Simulation summary

We ran DFT-r2SCAN on BaLa2ZnO5 (Pnma) and found that its ρ_calc is 6.55 g cm⁻³, its energy relative to competing phases is 31 meV per atom and its atomisation energy per atom is 5.88 eV atom⁻¹.